DFT results

When aqueous [Pt(SO4)(OH)2(H2O)3] (octahedral, singlet, ligand bound by 1 sulfuryl O; ligand, in any protonation state: sulfate) is calculated with B3LYP-D4/C-PCM with no outer waters, the bond length Pt–O(sulfuryl) is 2.004 angstrom, the minimum platinum–oxygen bond length to an OH ligand is 1.957 angstrom, the greatest platinum–oxygen distance to coordinated OH⁻ is 1.962 angstrom, the shortest Pt–OH2 bond length is 2.056 angstrom and the longest Pt–O(H2O) bond is 2.099 angstrom.